First-principles data

added tungsten atom in amorphous SiO₂ of normal density made by bond switching, E_F = (E_VBM + E_CBM)/2
functional: HSE06 on r2SCAN geometries
remark: not checked against measurements; the glass is a bond-switching model; no lower charge was tried
energetically favoured charge state: 1 e

Si (Fd-3m, cubic), Hf_Si at the 60° perfect dislocation, Burgers vector 1/2⟨110⟩, line along ⟨110⟩, glide plane (111), core structure: glide set, with a 5/7 ring and its core atoms paired along the line, one defect per 15.4 Å of line
functional: HSE06 on r2SCAN geometries
remark: not checked against measurements
thermodynamically stable defect charge state at the core, midgap Fermi level: 0.00 e
stable q (bulk site, E_F − E_V = E_g/2): 0.00 e
(+1/0) transition level above the bulk valence band maximum for the defect at the dislocation core: 0.31 eV

GaP (F-43m, cubic), substitutional As on the Ga site at the P core of the Lomer edge dislocation, Burgers vector 1/2⟨110⟩, line along ⟨110⟩, glide plane (001), core structure: 5/7 ring, one defect per 15.4 Å of line
functional: HSE06 on r2SCAN geometries
remark: not checked against measurements; the crystal between the cell's cores is strongly sheared
thermodynamically stable defect charge state at the core, midgap Fermi level: 0.00 e
stable q (bulk site, E_F − E_V = E_g/2): 1 e
(+1/0) transition level above the bulk valence band maximum for the defect at the dislocation core: 0.64 eV
(0/-1) transition level above the bulk valence band maximum for the defect at the dislocation core: 1.35 eV
charge transition level ε(+2/+1) in the bulk, relative to the VBM: 0.80 eV
charge transition level ε(+1/0) in the bulk, relative to the VBM: 1.19 eV

GaAs (F-43m, cubic), Sn_Ga at the As core of the vacancy-type Frank partial, 1/3⟨111⟩ partial dislocation, line along ⟨110⟩, fault in the (111) plane, core configuration of lowest energy found, periodic images of the defect 16.0 Å apart along the line
functional: HSE06 on r2SCAN geometries
remark: not checked against measurements
thermodynamically stable defect charge state at the core, midgap Fermi level: 1 e
stable q (bulk site, E_F − E_V = E_g/2): 1 e